Computed values

* AgCuSn (space group I4/mmm), (001)-oriented surface, 6.6 Å film: r2SCAN work function 4.52 eV
* Al2InGa3P6 (space group Cm): PBE hole mass (harmonic mean over directions) 0.271 m_e
* Ga4PAs2Sb (space group Pmm2), neutral vacant As site (site 2 of 2), 32-atom cell: PBEsol mean outward shift of the defect site's first shell of neighbours -0.503 Å, largest shift of a host atom 0.770 Å
* wurtzite-derived MgGeN2, (010)-oriented surface, 6.7 Å film: PBE electron affinity 3.48 eV
* LuZr (space group Cm), (010)-oriented surface, 8.2 Å film: PBEsol surface energy 1.48 J/m²
* InGa3N4 (space group Cm), (010)-oriented surface, 6.5 Å film: PBEsol electron affinity 4.44 eV
* Pt3PdSi2 (space group C222), neutral Pt vacancy (site 3 of 3), 24-atom cell: PBE largest shift of a host atom 0.081 Å
* In2GaP2Bi (space group P3m1), Se-on-P substitution (next to 1 Ga and 3 In), under -1% of biaxial strain in the (0001) plane (on the ordered crystal's own axes), 12.5% Se: PBEsol lattice constant a 4.213 Å, lattice constant c 10.64 Å, mean distance from the doped site to its 4 nearest neighbours 2.676 Å, change in volume per atom 1.339 %
* BiSb3Te6 (space group Cm), neutral Te vacancy (site 6 of 6), 30-atom cell, from the pure elements: PBE+D3(BJ) formation energy 1.87 eV
* HfTaN2 (space group P-6m2), (11-20)-oriented surface, 9.1 Å film: PBE density of states within about 0.2 eV of the Fermi level 0.479 states/eV per atom
* HfZrTi2O8 (space group Imm2), Bi-on-Ti substitution (site 2 of 2), 1 in 6: PBEsol (remark: doubtful) net spin moment of the cell 0.332 μB, largest spin moment on one atom 0.064 μB
* LaRu2P2 (space group I4/mmm), Sb-on-P substitution, 1 in 10: PBEsol substitution energy 1.64 eV
* zinc-blende ZnS (space group F-43m), (110) surface, 9.5 Å film: PBEsol calculated band gap 2.39 eV [lab value: ZnS (sphalerite, F-43m): band gap = 3.8 eV (p-type)]
* FeTi2S2Se2 (space group C2/m), (010)-oriented surface, 8.4 Å film: PBE (remark: doubtful) work function 4.70 eV
* Ta2V3Si (space group P63/mmc), (10-10) surface, 12.7 Å film: PBEsol mean distance to the nearest neighbour 2.512 Å, distance between the film's outermost nuclei 11.44 Å, shortest distance between two atoms 2.036 Å
* Mo3SeS5, two-dimensional crystal: WC (remark: doubtful) ionization potential 6.00 eV
* rutile-type ZrO2 (space group P42/mnm), La substituting for Zr, 1 in 8: r2SCAN lattice constant a 4.917 Å, lattice constant c 3.340 Å, mean distance from the doped site to its 6 nearest neighbours 2.349 Å, change in volume per atom 4.607 %
* BiSbTe3 (space group R3m), two-dimensional crystal, 1 layer: PET-MAD-S 1.6+D3(BJ) (machine-learned potential) formation energy -0.15 eV per atom
* Hf3TiO8 (space group Immm), (001) surface, 10.1 Å film: PBEsol surface energy 1.11 J/m²
* NaReO4 (space group I4_1/a), N-on-O substitution, 12.5% N: r2SCAN lattice constant a 5.331 Å, lattice constant c 11.75 Å, mean distance from the doped site to its nearest neighbour 1.792 Å, change in volume per atom 0.958 %
* GaAl2Sb3 (space group Cm), neutral vacant Ga site, 36-atom cell, from the pure elements: WC (remark: doubtful: it includes the strain energy of another functional's geometry) formation energy 2.18 eV
* TiPdZn2 (space group P4/mmm): PBEsol lattice constant a 2.998 Å
* Cu3TaSe3S (space group R3m): PBEsol formation energy -0.52 eV per atom
* Ta2NbC3 (space group Immm): PBE formation energy -0.65 eV per atom